DFT results

Task: estimate the HSE12 result for HfO₈P₂Sr (P-3, No. 147).
Answer: calculated minimum vertical band gap 6.667 eV and median photon energy hν for optical transitions 13.37 eV

Q: What does HISS give for PrRhSi (P4/nmm, No. 129)?
A: The near-Fermi-level density of states (DOS, window half-width ≈ 0.2 eV) is 0.402 states/eV per atom, the spin polarization P close to the Fermi level is 63.55 % and the maximum atom-resolved spin moment is 2.095 Bohr magnetons.

Task: estimate the HSEsol result for Ag₂Al (Pmmn, No. 59) ((001) in-plane biaxial strain of -1.5%).
Answer: near-Fermi-level density of states (DOS, window half-width ≈ 0.2 eV) 0.291 states/eV per atom

Q: What does rev-vdW-DF2 give for F₆NO₂P (C2/m, No. 12) (under 2 GPa)?
A: The calculated minimum vertical band gap is 3.451 eV.